First-principles data

Formula  Symmetry  Case  Theory  Remark  Result
tantalum titanium silicide TaTiSi  P4/nmm  on the lattice of ZrTiSi  hybrid DFT (HSE06)  -  DOS near EF (about ±0.2 eV) 0.411 states/eV per atom
tin germanide SnGe  Amm2  -  DFT (r2SCAN)  -  DOS near EF (about ±0.2 eV) 0.362 states/eV per atom
NbMo2S3Se3  P3m1  -0.5% uniaxial strain along [1-100]  DFT (LDA)  -  DOS near EF (about ±0.2 eV) 0.309 states/eV per atom
intermetallic TiCu2Al  Fm-3m  -1.2% biaxial strain in the (111) plane  DFT (r2SCAN)  -  DOS near EF (about ±0.2 eV) 0.391 states/eV per atom; mean Fermi speed 5.392 10⁵ m/s; ΔE vs. the undeformed cell 4.333 meV/atom; average in-plane stress (tensile positive) -4.170 GPa
La2In2Ge2O  I4/mmm  -  DFT-PBEsol  -  DOS near EF (about ±0.2 eV) 0.545 states/eV per atom; modulus of rigidity (Hill average) 36.35 GPa; modulus of elasticity (Hill average) 92.49 GPa; second-order elastic constant C11 118.9 GPa; second-order elastic constant C12 46.41 GPa; second-order elastic constant C13 30.52 GPa
Nb4B2SnSe  P-6m2  -  DFT (r2SCAN)  -  DOS near EF (about ±0.2 eV) 0.357 states/eV per atom
intermetallic Pt2NiRu3  R3m  on the lattice of Pt2NiAl3  hybrid DFT (HSE06)  -  DOS near EF (about ±0.2 eV) 0.610 states/eV per atom
zirconium selenide ZrSe  P63/mmc  -  r2SCAN+SOC  -  DOS near EF (about ±0.2 eV) 0.334 states/eV per atom
indium selenide In3Se  R-3m  -  MS1  -  DOS near EF (about ±0.2 eV) 0.377 states/eV per atom; mean Fermi speed 9.075 10⁵ m/s
intermetallic Zr5Ru4In  P4/mmm  +2.4% uniaxial strain along [100]  mBEEF  doubtful  DOS near EF (about ±0.2 eV) 0.317 states/eV per atom
ZrTiGeSi3  C2  +3.6% uniaxial strain along [001]  revTPSS  -  DOS near EF (about ±0.2 eV) 0.374 states/eV per atom
vanadium titanium niobium sulfide VTiNbS6  Cm  -2.25% uniaxial strain along [010]  TM  -  DOS near EF (about ±0.2 eV) 0.402 states/eV per atom; spin polarisation of the electronic states near the Fermi level 19.50 %; highest spin moment of any atom 1.021 μB
intermetallic MnPt4Cd3  Pmmm  -  DFT (LDA)  -  DOS near EF (about ±0.2 eV) 0.293 states/eV per atom; spin polarisation of the electronic states near the Fermi level -12.08 %; highest spin moment of any atom 3.810 μB
rubidium cobalt fluoride Rb2CoF4  I4/mmm  +1% uniaxial strain along [110]  DFT-PBEsol  -  DOS near EF (about ±0.2 eV) 0.769 states/eV per atom; spin polarisation of the electronic states near the Fermi level -100 %; highest spin moment of any atom 2.672 μB; ΔE vs. the undeformed cell 0.243 meV/atom; applied uniaxial stress (σ > 0 for tension) 0.629 GPa
MoSn2S2Se4  P3m1  at 1.5 GPa  r2SCAN+rVV10  -  DOS near EF (about ±0.2 eV) 0.172 states/eV per atom
OsB2 (osmium diboride)  Pmmn  on the lattice of FeB2  optPBE-vdW  -  DOS near EF (about ±0.2 eV) 0.264 states/eV per atom
vanadium silicide V5Si  Cmmm  +2% biaxial strain in the (001) plane  rMS-RPBEl  -  DOS near EF (about ±0.2 eV) 0.877 states/eV per atom
Ti2S2SeTe  Pm  -  r2SCAN+rVV10  -  DOS near EF (about ±0.2 eV) 0.580 states/eV per atom
AuSn2Bi  R-3m  -  DFT-PBEsol  -  DOS near EF (about ±0.2 eV) 0.492 states/eV per atom; mean Fermi speed 8.896 10⁵ m/s; total energy with respect to the P21/m structure 85.57 meV/atom
intermetallic Y2ZrIr3  P4/mmm  -2% biaxial strain in the (001) plane  DFT (r2SCAN)  doubtful  DOS near EF (about ±0.2 eV) 0.348 states/eV per atom; ΔE vs. the undeformed cell 13.17 meV/atom
titanium chromium antimonide Ti6CrSb2  Amm2  +2% uniaxial strain along [001]  DFT (r2SCAN)  -  DOS near EF (about ±0.2 eV) 0.973 states/eV per atom
cadmium mercury zinc telluride CdHgZnTe3  I4mm  at 1 GPa  hybrid DFT (HSE06)  -  DOS near EF (about ±0.2 eV) 0.307 states/eV per atom
intermetallic Au3Cu  Pmmn  +1.6% biaxial strain in the (001) plane  DFT (r2SCAN)  -  DOS near EF (about ±0.2 eV) 0.301 states/eV per atom; ΔE vs. the undeformed cell 3.909 meV/atom; average in-plane stress (tensile positive) 2.001 GPa
Si5C3  P-4m2  -  vdW-DF-C09  doubtful  DOS near EF (about ±0.2 eV) 0.260 states/eV per atom
intermetallic TaCoPt2Al4  P4/mmm  -  MS-PBEl  -  DOS near EF (about ±0.2 eV) 0.405 states/eV per atom; spin polarisation of the electronic states near the Fermi level 4.10 %; highest spin moment of any atom 1.149 μB
intermetallic Mn2Au3  I4/mmm  +2% biaxial strain in the (001) plane  DFT-PBEsol  -  DOS near EF (about ±0.2 eV) 0.437 states/eV per atom; spin polarisation of the electronic states near the Fermi level -26.63 %; highest spin moment of any atom 3.820 μB; orbital part of the moment on the most strongly magnetic element -0.008 μB; ΔE vs. the undeformed cell 6.633 meV/atom; average in-plane stress (tensile positive) 3.400 GPa
barium iridium oxide BaIrO2  Cmcm  +1% biaxial strain in the (010) plane  HSE12s  -  DOS near EF (about ±0.2 eV) 0.368 states/eV per atom; ΔE vs. the undeformed cell 1.917 meV/atom; average in-plane stress (tensile positive) 1.747 GPa
PtB  I4/mmm  +3.6% shear strain between [110] and [001]  r2SCAN-L  -  DOS near EF (about ±0.2 eV) 0.103 states/eV per atom
potassium zirconium tantalum sulfide K2ZrTaS6  Fm-3m  -  N12  -  DOS near EF (about ±0.2 eV) 0.379 states/eV per atom; modulus of rigidity (Hill average) 39.16 GPa; modulus of elasticity (Hill average) 100.7 GPa; second-order elastic constant C11 174.5 GPa; second-order elastic constant C12 29.91 GPa; second-order elastic constant C44 25.32 GPa
intermetallic Au3Cu7  C2/m  +2.4% uniaxial strain along [100], other dimensions held  DFT (r2SCAN)  -  DOS near EF (about ±0.2 eV) 0.279 states/eV per atom; applied uniaxial stress (σ > 0 for tension) 4.908 GPa
intermetallic TiCo  Pm-3m  +1% biaxial strain in the (110) plane  LDA (VWN)  -  DOS near EF (about ±0.2 eV) 1.363 states/eV per atom; mean Fermi speed 3.245 10⁵ m/s; highest spin moment of any atom 0.000 μB
Au3Si  Pm-3m  -  DFT (r2SCAN)  -  DOS near EF (about ±0.2 eV) 0.340 states/eV per atom; mean Fermi speed 8.807 10⁵ m/s; second-order elastic constant C11 145.2 GPa; second-order elastic constant C12 125.3 GPa; second-order elastic constant C44 -0.91 GPa